## orthorhombic Sr2BaS3 [Immm]
WC results
remark: doubtful: it includes the strain energy of another functional's geometry
enthalpy of formation: -2.00 eV/atom

## rhombohedral BiRbS2 [R3m]
RPA@r²SCAN results
enthalpy of formation: -0.95 eV/atom

## wurtzite-stannite Cu2MnSiS4
PET-OMat-S (machine-learned potential) results
enthalpy of formation: -0.52 eV/atom

## tetragonal AuKGe2 [P4/mmm]
HSE06 results
enthalpy of formation: 0.31 eV/atom

## MgSiO3 [Pmma]
HSE06+D3(BJ) results
remark: doubtful: it includes the strain energy of another functional's geometry
enthalpy of formation: -2.94 eV/atom
observed: MgSiO3 (phase not stated): formation enthalpy = -369.89 kcal/mol (298.15 K)

## tetragonal TaNO [I4_1md]
optB88-vdW results
enthalpy of formation: -2.27 eV/atom

## tetragonal AlNb2 [I4/mcm]
PET-MAD-S 1.6 (machine-learned potential) results
enthalpy of formation: -0.23 eV/atom

## tetragonal AlZr2Sc [I4/mmm]
TM results
enthalpy of formation: -0.25 eV/atom

## tetragonal AuIrSr4 [P4/mmm]
PBEsol results
enthalpy of formation: -0.31 eV/atom

## Ti2SSeTe2 [P3m1]
LDA results
enthalpy of formation: -1.03 eV/atom

## triclinic HgAgNaSiSeTe3 [P1]
r2SCAN results
enthalpy of formation: -0.37 eV/atom

## tetragonal Ba2HFBr2 [P-4m2]
LDA results
remark: doubtful: it includes the strain energy of another functional's geometry
enthalpy of formation: -2.54 eV/atom